Calculated properties

Compound	Space group	Method	Result
La4C2Br5	Immm	r²SCAN+rVV10	average QTAIM atomic volume of La 23.1 Å³; average QTAIM atomic volume of C 15.6 Å³; average QTAIM atomic volume of Br 35.1 Å³
C15H11MnN12	P-1	r²SCAN+rVV10	average QTAIM atomic volume of Mn 8.8 Å³; average QTAIM atomic volume of C 10.1 Å³; average QTAIM atomic volume of N 14.5 Å³; average QTAIM atomic volume of H 6.2 Å³
Rb2NaAl6F21	C2	r²SCAN	average QTAIM atomic volume of Rb 27.1 Å³; average QTAIM atomic volume of Na 8.1 Å³; average QTAIM atomic volume of Al 3.0 Å³; average QTAIM atomic volume of F 14.1 Å³
TiPd5Sb	P4/mmm	r²SCAN	average QTAIM atomic volume of Ti 9.7 Å³; average QTAIM atomic volume of Pd 17.4 Å³; average QTAIM atomic volume of Sb 20.3 Å³
Mg3FeAl12Si4O24(BO3)4	Pm	r²SCAN+U	average QTAIM atomic volume of Mg 5.0 Å³; average QTAIM atomic volume of Fe 11.5 Å³; average QTAIM atomic volume of Al 3.3 Å³; average QTAIM atomic volume of Si 2.8 Å³; average QTAIM atomic volume of B 1.6 Å³; average QTAIM atomic volume of O 15.2 Å³
BaSnTeO6	P312	r²SCAN	average QTAIM atomic volume of Ba 26.2 Å³; average QTAIM atomic volume of Sn 10.2 Å³; average QTAIM atomic volume of Te 8.7 Å³; average QTAIM atomic volume of O 16.3 Å³
C8H20N2O2Sn	Aea2	r²SCAN+rVV10	average QTAIM atomic volume of N 9.1 Å³; average QTAIM atomic volume of H 6.8 Å³; average QTAIM atomic volume of Sn 31.1 Å³; average QTAIM atomic volume of C 8.2 Å³; average QTAIM atomic volume of O 15.4 Å³
ScZrPtGa	Amm2	r²SCAN	average QTAIM atomic volume of Sc 11.0 Å³; average QTAIM atomic volume of Zr 15.6 Å³; average QTAIM atomic volume of Pt 27.6 Å³; average QTAIM atomic volume of Ga 22.0 Å³